Simulation summary

Task: estimate the WC result for a neutral Ba vacancy (V_Ba) in BaMg₂AgGa [I4mm] (25-atom simulation cell).
Answer: density of states within about 0.4 eV of the Fermi level 0.625 states/eV per atom

Task: estimate the DFT (r2SCAN) result for SrNiSiN [P4/nmm].
Answer: lattice constant a 3.773 Å and lattice constant c 8.702 Å

Q: What does rMS-RPBEl give for Ti-site Sb (Sb_Ti) in Ti₂Rh [I4/mmm] (1 of 18 replaced) (remark: doubtful: it includes the strain energy of another functional's geometry)?
A: The substitution energy is 0.0 eV.

Q: What does DFT-PBEsol give for the (10-10) surface of Mg3RuPd2Sn3 [P-62m] (19.7 Å film)?
A: The surface energy is 1.2 J/m2.

Q: What does hybrid DFT (HSE06) give for In-site Pb (Pb_In) (site 1 of 3) in Sc₅In₃N₈ [R3m] (1 of 9 replaced) (remark: doubtful: the k-mesh, or the interpolation on it, may be too coarse)?
A: The computed widest gap near the Fermi level is 1.154 eV.

Q: What does r2SCAN+D3(BJ)+SOC give for Nb2AuC [Cmcm]?
A: The density of states within about 0.4 eV of the Fermi level is 0.509 states/eV per atom.

Task: estimate the mBEEF result for LuCuAs₂ [P4/nmm].
Answer: density of states within about 0.2 eV of the Fermi level 0.196 states/eV per atom

Task: estimate the r2SCAN+SOC result for Ag₃Br₂Cl₂ [P-1].
Answer: density of states within about 0.4 eV of the Fermi level 0.392 states/eV per atom

Task: estimate the BLYP result for Ga-site Al (Al_Ga) (site 2 of 3) in Y₂IrPd₃Ga₄ [P-4m2] (1 of 12 replaced).
Answer: density of states within about 0.4 eV of the Fermi level 0.565 states/eV per atom

Task: estimate the DFT-PBEsol result for the (110) surface of CsPSSe2 [Immm] (11.4 Å film).
Answer: ionization potential 4.9 eV

Q: What does DSH give for a neutral O vacancy (V_O) in TlCoB₂O₆ [R-3] (30-atom simulation cell)?
A: The computed gap between filled and empty levels is 2.632 eV, the net spin moment of the cell is 10 μB and the largest spin moment on one atom is 3.366 μB.

Experimentally, GeS2 (phase not stated) has a formation enthalpy of -125.4 kJ/mol (298 K).
Task: estimate the DFT (r2SCAN) result for GeS₂ [Pc] (remark: doubtful: it includes the strain energy of another functional's geometry).
Answer: formation energy -0.4 eV/atom

Q: What does DFT (r2SCAN) give for a neutral Zn-on-Cd antisite (Zn_Cd) (site 1 of 3) in Cd₃HgZnS₅ [P1] (supercell size: 30 atoms, reference: pure elements)?
A: The formation energy is -0.2 eV.

Q: What does DFT (r2SCAN) give for Ir₅ZnAl₄ [P4/mmm]?
A: The lattice constant a is 2.991 Å and the lattice constant c is 14.99 Å.

Task: estimate the hybrid DFT (HSE06) result for a (11-20)-oriented film of ScTlGeCl₆ (thickness t ≈ 10 Å (ordered-cell indices), F substitution at the outermost Cl sites).
Answer: computed smallest direct gap 4.251 eV

Task: estimate the hybrid DFT (HSE06) result for a (101) film of MoCr8 (about 8 Å thick ({310} on the underlying cubic axes), with V for the outermost Cr).
Answer: work function 3.9 eV

Task: estimate the hybrid DFT (HSE06) result for the (010) surface of Ga3AlSeTe5 [Cm] (6.2 Å film).
Answer: ionization potential 5.8 eV

Task: estimate the HSE12s result for BaAu [Pnma].
Answer: density of states within about 0.4 eV of the Fermi level 0.580 states/eV per atom

Task: estimate the r2SCAN+SOC result for a Zr₄CuSe₄S₄(001) slab [F-43m] (slab thickness = 10.4 Å).
Answer: work function 4.6 eV

Q: What does DFT-PBEsol give for a Ta₄Ga₂C(100) slab [Pbam] (slab thickness = 7.2 Å)?
A: The work function is 4.5 eV.

Q: What does DFT-PBEsol give for a neutral Hf-on-Nb antisite (Hf_Nb) (site 2 of 5) in HfNb₁₁ [C2/m] (36-atom simulation cell)?
A: The density of states within about 0.4 eV of the Fermi level is 1.393 states/eV per atom.

Q: What does hybrid DFT (HSE06) give for the (100) surface of Cd5SeTe4 [Imm2] (9.1 Å film)?
A: The surface energy is 0.2 J/m2.

Q: What does r2SCAN+SOC give for a neutral Sb vacancy in Ba4SbTe2Br [I4/mmm] (40-atom cell, from the pure elements) (remark: doubtful)?
A: The formation energy is 3.6 eV.

Q: What does DFT-PBEsol give for Nb₃MoN₄ [Amm2]?
A: The formation energy is -1.2 eV/atom.